[BEEF-vdW on rev-vdW-DF2 geometries] pristine RuO2(110), ordered monolayer of the thiol C6H6S (R-SH → RS* + H*, R = phenyl, H* on a surface anion), 5.1 molecules per nm², 2 per cell (remark: not checked against measurements; r2SCAN+rVV10's magnetism here may be an artefact): work function of the bare surface = 5.78 eV
[r²SCAN ΔSCF on r²SCAN+rVV10 geometries] NiSi(010) (clean surface, Pnma indexing, b = shortest axis), C atom (bonded to 3 H and N; one of 8 alike) of intact adsorbed Hf(NMe2)4, coverage 0.44 per nm² (remark: not checked against measurements; the thin slab distorts; the surface is metastable, as it has a lower form; partly dissociated, with a bond stretched by over 18%; a charge-transfer final state, so the main line may lie higher): core-level C 1s binding-energy shift (relative to C bonded to 3 H and N in gaseous Hf(NMe2)4, a mean over 8 such atoms, after adding the adsorbate-free surface's work function) = -0.17 eV, final-state (screening) part of the C 1s shift (relative to C bonded to 3 H and N in gaseous Hf(NMe2)4, a mean over 8 such atoms, after adding the adsorbate-free surface's work function) = -1.50 eV
[LAK ΔSCF on r²SCAN geometries] TiN(111)/orthorhombic Hf0.5Zr0.5O2/TiN(111) stack with 5.6 additional O atoms per nm², Zr atom (bonded to 5 O at 2.01 to 2.19 Å; 2.1 Å from the defect's centre; 3.0 Å into the orthorhombic Hf0.5Zr0.5O2 from the electrode's outer plane that the polarization points away from) at an O vacancy (4.0 Å into the orthorhombic Hf0.5Zr0.5O2 from the electrode's outer plane that the polarization points away from) in a stack (remark: atoms' shifts narrowly missed their lab check; one small model of the interface; the oxide has a head-to-head domain wall; a final state screened by an electron from the metal, up to 1 eV under the poorly screened one; the oxide's binding energies are probably too high): Zr 3d binding-energy shift from gaseous ZrF4 (Fermi-level reference for the solid, vacuum-level reference for the gas) = -9.54 eV
[HSE06 (partly with r²SCAN force constants) + T-matrix and Boltzmann transport] monoclinic ZrO2 in P21/c, interstitial Fe, charge +3, 3 unpaired electrons, no free-carrier scattering, averaged over directions (remark: the same calculation in r2SCAN missed its lab check on dopants that give free carriers; the defect's scattering is probably a little low; leaves out scattering by the defect's spin or reorientation; the host's anharmonic force constants fit less well than usual): lattice thermal conductivity κ_L (300 K, 1e17 defects/cm³) = 10.6 W/mK, κ_L at 300 K with 1 × 10¹⁸ defects/cm³ = 10.6 W/mK, κ_ph (T = 300 K, n_def = 1 × 10¹⁹ cm⁻³) = 10.4 W/mK, 300 K lattice thermal conductivity at a defect density of 1E20 cm-3 = 8.74 W/mK, phonon heat conductivity for 1 × 10²¹ defects per cubic centimeter at 300 K = 4.83 W/mK
[r²SCAN-D4/SMD//B3LYP-D4] H3O⁺-mediated Sc–N bond hydrolysis in ScF2(H2O)–NHSc(OH)2(H2O) (ScN cluster model) in aqueous solution, 3 further explicit waters, etchant at 1 mol/L, hydrolysis (remark: this method missed its lab check; the metal has fewer neighbors than in many solids, so may react far more easily than its film; the metal may hold too few waters; ωB97M-V's barriers on metals are below measured ones; forms with a further bridge, which can be much lower, were left out): Gibbs free energy barrier at 25 °C (largest rise from the reactants or any preceding minimum) = 46.9 kJ mol⁻¹, log₁₀(k_TST/s⁻¹) per bond (25 °C, [etchant] = 1 M) = 4.6
[r2SCAN] a-GaZnO (Ga:Zn = 1:1), O atom (bonded to 2 Ga and 2 Zn; 3.78 Å from the defect) at interstitial H (charge +1; as a hydroxyl; nearest metals Zn at 2.5 Å, Ga at 2.5 Å, Ga at 2.5 Å, Ga at 2.6 Å and Zn at 2.8 Å) (remark: not checked against measurements; a learned potential made the glass; includes a lasting rearrangement of the glass; without the cell's charged background, about 0.2 eV higher per unit of positive charge; with the core hole its sign may differ): initial-state O 1s core-level binding energy shift relative to the O average in the defect-free film = 0.91 eV, change in the atom's initial-state O 1s binding energy on introducing the defect = 0.19 eV
[optB88-vdW//rev-vdW-DF2] reaction ScBr3* + SiH3* → ScBr2* + SiH3Br* on Sc/Si-terminated ScSi(010) (axes c < a < b) (remark: this method puts whole depositions too far uphill): reaction energy E_rxn, non-interacting separate adsorbates = 1.82 eV
[PBE0-D3(BJ)//ωB97X-D3(BJ)] reactant complex for gas-phase oxidative addition of H2S to RhCl(CO) to give RhH(SH)Cl(CO), triplet (remark: not checked against measurements): ΔH(298 K) relative to separated reactants = -67.7 kJ mol⁻¹
[ωB97M-V//ωB97X-D3(BJ)] gas-phase dissociation Ir(NMe2)⁺ → Ir + NMe2⁺ (rearranged) (remark: not checked against measurements; a ground state's spin is unsure): dissociation energy D_0 = 1.21 eV
[PBEsol + Landauer transport] N solute at the bcc W Σ3 (110) twist boundary, interstitial, 1.17 solute atoms per nm² (remark: the same calculation in r2SCAN missed its lab check on pure metals' clean boundaries; the functionals differ widely on the added resistance; may not be converged): additional specific resistance due to the solute = -0.050 fΩ m², area-normalized resistance = 1.30 fΩ m², R̄ = 53.5 %, specific Landauer conductance (per unit area) = 0.4112 ×10¹⁵ S/m²
[HSE06 ΔSCF on r²SCAN+rVV10 geometries] surface-hydroxylated bixbyite-structured In2O3(111) bearing 3.4 bridge-bonded OH per nm², C atom (in C4H10Ga; bonded to 3 H and C; one of 2 alike) of the adsorbed product of the step O-H* + GaEt3 → O-GaEt2* + C2H6, coverage 0.56 per nm² (remark: its lab check passed, but had no case like this; the product may have lower forms): C 1s core ionization energy (relative to the vacuum level of the surface with no adsorbate, calibrated using one experimental peak) = 288.80 eV
[HSE06 on r²SCAN geometries] amorphous 3:2:1 indium-gallium-zinc oxide, O atom (bonded to 3 In and 1 Ga; 2.60 Å from the defect) at an O vacancy holding one H (charge +1; as H on metal; the missing O was bonded to 1 In, 2 Ga and 1 Zn; nearest metals Ga at 1.8 Å, In at 2.0 Å, Ga at 2.6 Å, Zn at 3.1 Å and Ga at 3.2 Å) (remark: such values missed their lab check; a learned potential made the glass): C_Q(¹⁷O) = 1.63 MHz
[r²SCAN+rVV10//rev-vdW-DF2] MoO/Si-terminated Mo3Si(110) with an O precoverage of 11.8 nm⁻², 1.35 nm² cell (remark: the same calculation in rev-vdW-DF2 missed its lab check on clean surfaces; the surface itself rearranges; the layer rearranges into a higher form than its reference, and a lower one may exist; the layer has a lower arrangement that the search missed; the clean surface was searched harder than the layer): change in E_ads with respect to the pristine surface (positive = less strongly bound) = 0.34 eV
[r²SCAN ΔSCF] HfO2 (amorphous) contacted on both sides by TiN(001), Hf atom (bonded to 6 O at 1.95 to 2.50 Å and 1 N at 2.31 Å; bonded to the added O; 2.4 Å into the amorphous HfO2 from the electrode's outer plane) at interstitial O (1.9 Å into the amorphous HfO2 from the electrode's outer plane) in a stack (remark: atoms' shifts narrowly missed their lab check; one small model of the interface; the stack has a lower, rebuilt form; includes a wider rearrangement of the stack; atoms move off their sites; without the defect, a final state screened by an electron from the metal, up to 1 eV under the poorly screened one; a final state screened by an electron from the metal, up to 1 eV under the poorly screened one; the frozen core made Hf's shifts 21% too large in test molecules): ΔBE (Hf 4f, same atom, with defect minus without) = 0.85 eV
[optB88-vdW//rev-vdW-DF2] reaction H2* → 2 H* on Ni-terminated δ-Ni2Si(100) (axes b < a < c) precovered with 5.7 SiCl per nm², 1.05 nm² cell (remark: not checked against measurements): reaction energy E_rxn, non-interacting separate adsorbates = -0.07 eV
[r2SCAN] vacant O site with 2 of the surrounding O atoms replaced by 2 N near the SiO2/InGaZnO4 interface (both amorphous, model 2), 3.2 Å into the amorphous InGaZnO4 from interface 1 (remark: one site in one model; a metastable level in HSE06; the glass itself may hold the carrier; involves a charge at which two N have bonded as N2 or its anion; a nearby site is lower; a lower state of another sort isn't counted; the defect moves or rebonds away from this site; includes a wider rearrangement of the stack; an unsure charge correction; the same calculation in HSE06 missed its lab check): (+5/+4) charge transition level above the VBM of amorphous InGaZnO4 = 1.31 eV
[HSE06] alpha-Al2O3 in R-3c, Hf on Al's site next to interstitial H, net spin 1 μB at charge -1 and 0 μB at charge -2, in a metastable form at charge -1: configuration-coordinate difference ΔQ between the q = -1 and q = -2 equilibrium geometries = 3.97 amu^½ Å, largest atomic displacement between the -1 and -2 charge states = 0.44 angstrom
[rev-vdW-DF2] clean Ti(0001), ordered monolayer of the amine C12H27N (R-NH2 → RNH2*, R = dodecyl), 5.39 molecules per nm², 2 per cell (remark: r2SCAN+rVV10's magnetism here may be an artefact; without spin, though the layer may be magnetic): number of gauche defects in the chains = 0 per cell, average number of bonds to the surface = 1 per molecule, average N(molecule)–Ti(surface) bond distance = 2.27 angstrom
[harmonic transition-state theory on r²SCAN+rVV10//rev-vdW-DF2] IrO(chd)* to Ir(chd)* + O* conversion on the (211) surface of iridium, chd: 1,3-cyclohexadiene (remark: the same calculation in rev-vdW-DF2 missed its lab check on barriers; an adsorbate's ring lies on the surface, and has nearly left its metal; the saddle has no imaginary mode on a rigid slab): log₁₀ of the forward rate constant k_f (s⁻¹) at 200 °C = 8.9, log₁₀ of the forward rate constant k_f (s⁻¹) at 300 °C = 9.5, log₁₀ of the forward rate constant k_f (s⁻¹) at 400 °C = 10.0
[PBEsol on HSE06 geometries] Al2O3 on SiO2/Si(001), Si dangling bond (backed by three Si) (charge 0; spin moment 1 μB; 0.5 Å into the Si from the Si/SiO2 interface at the channel's upper face; nearest its centre are Si at 0.0 Å, Si at 2.4 Å and Si at 2.4 Å) in a stack (remark: atoms' shifts narrowly missed their lab check; one small model of the interface): defect-induced initial-state Si 2p CLS of a single atom at 3.8 Å from the centre of the defect = 0.00 eV, defect-induced initial-state Si 2p CLS of a single atom at 4.0 Å from the centre of the defect = 0.00 eV, defect-induced initial-state O 1s CLS of a single atom at 4.0 Å from the centre of the defect = -0.02 eV, defect-induced initial-state Si 2p CLS of a single atom at 4.1 Å from the centre of the defect = 0.00 eV, defect-induced initial-state O 1s CLS of a single atom at 4.1 Å from the centre of the defect = 0.00 eV, initial-state ΔBE(Si 2p) due to the defect (avg. of 3 atoms, 4.2 Å from defect center) = 0.00 eV
[HSE06] an As vacancy near the interface of Al2O3 on In0.5Ga0.5As(110), 5.0 Å into the In0.5Ga0.5As from interface 1, the upper (110) face of In0.5Ga0.5As against Al2O3, at a site bonded to 2 Ga + 2 In (remark: one site in one model): total spin magnetisation in charge state 0 = 1 μ_B, minimum In–In distance across the vacancy (q = 0) = 3.11 angstrom, largest Hirshfeld atomic magnetic moment, on Ga, in charge state 0 = 0.22 μ_B
[HISS] F on O's site in amorphous Ga2O3, at an O site originally bonded to Ga at 1.81 Å, Ga at 1.89 Å, Ga at 1.90 Å (remark: a learned potential made the glass; not checked against measurements; one site in one model): Fermi level, counted upwards from the conduction band minimum, at which the ion takes two electrons and parts into a neutral O vacancy and a distant ion (charge +1) = -0.44 eV
[ωB97X-D3(BJ)] post-reaction complex for the gas-phase silyl transfer SnCl2 + SiHCl3 → Sn(SiCl3)Cl + HCl, singlet: length of the Sn–Cl bond that is cleaved in the reaction = 2.90 angstrom, Mayer bond order of the Sn–Cl bond broken in the reaction = 0.28, length of the H–Si bond that is cleaved in the reaction = 2.96 angstrom, Mayer bond order of the H–Si bond broken in the reaction = 0.00, Sn–Si separation for the bond created by the reaction = 2.63 angstrom, Sn-Si Mayer bond order (bond formed by the reaction) = 0.86
[harmonic transition-state theory on rev-vdW-DF2] CNH2* → CNH* + H* on the Mo/Si-terminated (110) surface of tetragonal MoSi2 (remark: this method missed its lab check on barriers): log₁₀ of the forward rate constant k_f (s⁻¹) at 200 °C = 1.3, log₁₀ of the forward rate constant k_f (s⁻¹) at 300 °C = 3.4, log₁₀ of the forward rate constant k_f (s⁻¹) at 400 °C = 4.9, log10 k_b (s⁻¹ per site, unit coverages) at 300 °C = 6.2
[HSE06] In DB (neighbors: 2 P, 1 O) near the Al2O3/InP(001) interface (In-terminated InP), 0.4 Å into the InP from interface 2, the lower cation-terminated (001) face of InP against Al2O3, total charge +1, reaction: In-H → bare In + H in a nearby bond (remark: one path at one site in one model; the atom ends bonded to another, not bare; the bonds that change differ from those named; the products have a lower arrangement; not checked against measurements): barrier height for the reverse reaction = 0.60 eV
[RPBE on r²SCAN+rVV10 geometries] wurtzite Al0.67Sc0.33N(0001) film sandwiched between two Pt(111) electrodes under short-circuit boundary conditions, 8 cation planes thick, ordered alloy with zigzag chains of the rarer cation, fcc Pt strained to fit the film, abrupt single-domain model, with Sc in place of all the outermost cations at its top interface, polarized toward the top interface (remark: not checked against measurements): change in electron barrier height at the top interface relative to the stoichiometric interface = 0.78 eV
[PBE0-D3(BJ) on r²SCAN+rVV10 geometries] La2Hf2O7 in non-crystalline form, reaction La-O + HF → La-F + H-O of one molecule with one La-O bond, lowest found in a search over such bonds (remark: the same calculation in r2SCAN+rVV10 missed its lab check on reaction energies; a learned potential made the glass; the search is unsure in glasses with a metal): energy of the product minus that of the free molecule plus the empty glass = -2.07 eV
[r²SCAN+rVV10] β-Si3N4(0001) surface with 6.0 NH2 groups and 6.0 NH groups per nm², etch step (*N)2(*NH)Hf(NH2) + HF(g) → (*N)2(*NH)HfF + NH3(g) (HF replacing NH2; Hf in place of the reacting Si atom; the site also has a dative bond to *NH), 1.50 nm² cell: new Hf-F bond length in the product = 1.96 angstrom
[r2SCAN] interstitial Ti in a-SiCN:H with 21 at.% H, charge 0, mean over cells (remark: the glass is a bond-switching model; a saddle is unconfirmed): Bader charge of Ti at the highest-energy point of the migration path = 1.59 e, transition-state total magnetic moment for migration = 0.0 μ_B, minimum Ti–neighbour separation at the saddle point of the migration path = 1.93 angstrom, host strain energy at the saddle point of the hop = 5.58 eV
[HSE06] sinoite (N2OSi2), defect pair of P at the Si position and Al at the Si position, charge -1, spin 1/2, about C1 symmetry, nucleus: O with 2 Si at 1.61 to 1.62 Å, 3.88 Å from the atom with the most spin (remark: this charge is never the stable one): principal component of A(¹⁷O) with the smallest absolute value = -7.21 MHz, principal component of A(¹⁷O) with the second-largest magnitude = -7.50 MHz, largest-magnitude principal value of the ¹⁷O hyperfine tensor = -9.50 MHz, core correction A_1c to the ¹⁷O Fermi-contact hyperfine coupling = 0.34 MHz
[HSE06 on r²SCAN geometries] a-InZnO (In:Zn = 5:1), O atom (bonded to 4 In; 3.60 Å from the defect) at interstitial H (charge +1; as a hydroxyl; nearest metals Zn at 2.4 Å, In at 2.6 Å, In at 2.7 Å, In at 3.0 Å and In at 3.1 Å) (remark: such values missed their lab check; a learned potential made the glass): C_Q(¹⁷O) = 1.97 MHz
[PBEsol ΔSCF on HSE06 geometries] a-Al2O3 on a-InGaZnO4, Ga atom (bonded to 1 N at 1.78 Å and 2 O at 1.78 to 1.79 Å; bonded to the added N; 0.8 Å into the amorphous InGaZnO4 from the interface) at an O vacancy with 2 N in place of 2 O beside it (charge 0; 0.6 Å into the amorphous InGaZnO4 from the interface) in a stack (remark: atoms' shifts narrowly missed their lab check; one small model of the interface; includes a wider rearrangement of the stack): Ga 2p binding energy shift relative to the average inside the defect-free amorphous InGaZnO4 = 0.17 eV, ΔE_init(Ga 2p) relative to the mean binding energy inside defect-free a-InGaZnO4 = 0.34 eV, Ga 2p final-state shift, referenced to the mean peak position in the interior of the pristine amorphous InGaZnO4 = -0.17 eV